orthorhombic CMo2 in Pbcn, #60 (ζ-Fe2N-type (a < c < b), shear on the (010) plane in the [001] direction, all other stress components relaxed) was studied in r²SCAN, where its distance between the Mo-C neighbours that the load stretches most (at 0% shear strain) equals 2.127 Å, its distance between the Mo-C neighbours that the load stretches most (at 1.4% shear strain) equals 2.135 Å, its distance between the Mo-C neighbours that the load stretches most (at 3.5% shear strain) equals 2.148 Å, its distance between the Mo-C neighbours that the load stretches most (at 7% shear strain) equals 2.171 Å, its distance between the Mo-C neighbours that the load stretches most (at 10.5% shear strain) equals 2.198 Å and its distance between the Mo-C neighbours that the load stretches most (at 14% shear strain) equals 2.226 Å.